First-principles data

With r2SCAN, we obtain for the (110) surface plane of cubic GeSi64 (No. 215) (a half layer of Si termination above GeSi16 and, on the other side, a half layer of Si termination above 16 Si and 16 Si) a mean surface energy of 1.49 J/m² and a mean tensile surface stress averaged over directions of 0.7 N/m.